trigonal Fe₆Ga₂Al(01-16) slab (P-3m1) | r²SCAN (remark: perhaps lowered by a distortion) | surface energy γ 1.7 J/m^2
triclinic La₁₂Ga₂₀O₄₇Te(001) slab (P1) | r²SCAN | surface energy γ 1.0 J/m^2
orthorhombic MgPtZn(021) slab (Cmcm) | r²SCAN | surface energy γ 1.1 J/m^2
orthorhombic TiSCl(013) slab (Pmmn) | r²SCAN+rVV10 | surface energy γ 0.3 J/m^2
monoclinic YIn₁₅Sb₁₆(010) slab (Cm) | r²SCAN+rVV10 | surface energy γ 0.5 J/m^2
monoclinic CaSc₂Se₄(111) slab (P2/m) | r²SCAN | surface energy γ 0.4 J/m^2
monoclinic Rb₂Pt(CN)₄(100) slab (P2₁/c) | r²SCAN+rVV10 | surface energy γ 0.2 J/m^2
cubic Nb₆ReAu(210) slab (Pm-3) | r²SCAN | surface energy γ 2.6 J/m^2
rhombohedral Rb₃K₃Zn₄Sn₃Se₁₃(01-15) slab (R3m) | r²SCAN+rVV10 (remark: may be polar) | surface energy γ 0.3 J/m^2
hexagonal Hf₃Os₃GeSb₂(10-11) slab (P-62m) | r²SCAN | surface energy γ 1.4 J/m^2
cubic Mo₆GaGe(110) slab (Pm-3) | r²SCAN | surface energy γ 2.8 J/m^2
monoclinic Ca₄Ni₂CuC₅(201) slab (C2/m), spin-restricted | r²SCAN | surface energy γ 1.0 J/m^2
KTlGeTe5 (I4/mcm), (101) surface | r²SCAN+rVV10 (remark: perhaps lowered by a distortion) | surface energy γ 0.4 J/m^2
cubic ReO₃(100) slab | r²SCAN | surface energy γ 0.9 J/m^2
tetragonal Zr₃Ga₂(310) slab (P4/mbm) | r²SCAN | surface energy γ 1.9 J/m^2
Tl3GeTe3 (P-1), (110) surface | r²SCAN+rVV10 | surface energy γ 0.2 J/m^2
Mg3Zn3Ga8 (Immm), (112) surface | r²SCAN | surface energy γ 0.7 J/m^2
orthorhombic Zr₃GeSi(021) slab (Cmmm) | r²SCAN | surface energy γ 1.9 J/m^2
tetragonal ScPd₄Au₄(210) slab (I4/mmm) | r²SCAN | surface energy γ 1.4 J/m^2
tetragonal Cu₃GeS₄(213) slab (I-42m) | r²SCAN | surface energy γ 0.6 J/m^2
rhombohedral Ba₆Ni₅O₁₅(11-20) slab (R32) | r²SCAN | surface energy γ 0.7 J/m^2
TiRhGe (Ima2), (231) surface | r²SCAN | surface energy γ 1.7 J/m^2
tetragonal Cu₂MoO₄(001) slab (I4₁/amd) | r²SCAN | surface energy γ 0.1 J/m^2
orthorhombic SrMg₄Ag(001) slab (Pmma) | r²SCAN | surface energy γ 0.6 J/m^2
chalcopyrite ZnSiAs₂(100) slab (I-42d) | r²SCAN | surface energy γ 0.9 J/m^2
tetragonal K₂HgGeTe₄(211) slab (I-42m) | r²SCAN+rVV10 | surface energy γ 0.4 J/m^2
monoclinic TiVSe₄(001) slab (P2/m) | r²SCAN+rVV10 | surface energy γ 0.2 J/m^2
orthorhombic MgAgAl(110) slab (Amm2) | r²SCAN | surface energy γ 1.0 J/m^2
rhombohedral Pt₂CuSn₄(0001) slab (R-3m) | r²SCAN+rVV10 | surface energy γ 1.0 J/m^2
tetragonal Mg₅Ag₃(110) slab (I4/mcm) | r²SCAN | surface energy γ 0.9 J/m^2
hexagonal HfZrAg₂Ga₂(0001) slab (P-6m2) | r²SCAN | surface energy γ 1.6 J/m^2
tetragonal Nb₂MoB₂(111) slab (P4/mbm) | r²SCAN | surface energy γ 3.5 J/m^2